- tetragonal Ca2Ga4GeZn3 (P-4m2, No. 115): r²SCAN absorption of a small sphere in water (400 to 700 nm) 11 μm²/μm³, absorption of a small sphere in water (700 to 1350 nm) 5.1 μm²/μm³